DFT results

r²SCAN-D4//ωB97X-D3(BJ) run on gas-phase ligand exchange MoH2Cp2 + Al(CH3)3 → MoH(CH3)Cp2 + AlH(CH3)2 (remark: not checked against measurements) finished: heat of reaction ΔH at 298 K = 84.1 kJ mol⁻¹
r²SCAN+rVV10 run on a free-standing (101) film of 8 cation layers cut from polar orthorhombic (Pca21) HfO2, polar axis c, with 3 × (O replaced by NH) on each face per 36 Å² cell (remark: not checked against measurements; it may have no barrier to the lower form; sensitive to the arrangement of H; only metastable; the k-mesh can miss a band edge) finished: ionisation energy E_I on the P+ side = 3.64 eV, IP on the negative side of the polarization = 5.49 eV, electron affinity E_vac − E_C on the side with positive bound polarization charge = 1.01 eV, electron affinity of the negative polar surface = 2.86 eV, calculated VBM–CBM gap (counting any surface states) = 2.64 eV
DD-RSH-CAM run on diamond-cubic Ge [Fd-3m], interstitial H finished: distance between H and its nearest neighbor Ge in the +1 charge state = 1.65 angstrom, distance between H and its nearest neighbor Ge in the -1 charge state = 1.70 angstrom
r2SCAN meta-GGA run on low-density a-InGaZnO4 (ρ = 4.75 g/cm³), O atom (of a hydroxyl; neighbours Zn at 2.08 Å (which has 4 O), In at 2.20 Å (5 O), In at 2.21 Å (6 O); H at 0.975 Å; 0.98 Å from the defect) at interstitial H (charge -1; as a hydroxyl; nearest metals In at 2.5 Å, Zn at 2.5 Å, In at 2.8 Å, Ga at 2.9 Å and In at 3.0 Å) (remark: not checked against measurements; a learned potential made the glass; metals trap two of the electrons, and in HSE06 such forms are almost never as stable as charge +1; without the cell's charged background, about 0.2 eV higher per unit of positive charge; with the core hole its sign may differ) finished: initial-state oxygen 1s core-electron binding energy minus its mean value in the film without defects = 0.91 eV, O 1s binding energy shift in the initial-state approximation, relative to the same atom without the defect = 0.81 eV
HSE06//r²SCAN+rVV10 run on Si(100)(2×1)-Cl (one Cl atop each dimer atom) with 5.1 F per nm² substituted for Cl, reaction Cl(surface) + 1/2 F2(g) → F(surface) + 1/2 Cl2(g), lateral cell area of 1.18 nm² (remark: r2SCAN+rVV10 missed its lab check on metals) finished: integral reaction energy at this coverage, averaged from zero coverage = -2.12 eV
HSE06 ΔSCF on r²SCAN+rVV10 geometries run on 4H-SiC(0001) surface with one OH bonded to each topmost Si atom, F atom (bonded to Si of the surface; accepting an H bond from O) of reacted F2 (split into F (on Si) and HF (with H from the slab, with no bond to the surface)), adsorbate coverage of 1.02 per nm² (remark: an idealized termination; other products may be lower) finished: E_B(F 1s) (adsorbate-free surface E_vac = 0, calibrated to one experimental line) = 690.78 eV
HSE06 + one-dimensional multiphonon theory run on α-quartz SiO2 [P3221, #154], As–H defect pair (As_Si–H_i), total magnetic moment 1 μB for q = -1 and 0 μB for q = -2, metastable configuration at q = -2 (remark: it has rearranged away from the named sites; one charge is never the lowest (negative U); the pair isn't bound at some charges; one vibration describes it poorly; the repulsion is overstated; such values missed their lab check badly, and real capture can be far faster) finished: σ_n (direct multiphonon, 300 K, q = -1) = 3.1e-24 cm², σ_n (direct multiphonon, 450 K, q = -1) = 2.3e-22 cm², nonradiative electron capture coefficient at 300 K, direct multiphonon emission, for a center initially in charge state -1 = 5.1e-17 cm³/s
DD-r²SCAN run on rutile GeO2 [P42/mnm], Co on Ge's site, in its lowest form at each charge (remark: the supercell may bias an open shell's anisotropy; not checked against measurements) finished: change in formation energy per unit tensile biaxial strain in the (001) plane for charge state -2 with the Fermi level at the valence band maximum = -154 meV/%, strain sensitivity of the charged-state formation energy at the VBM, q = -2, uniaxial tensile stress along [100], signed per unit tensile strain = -40 meV/%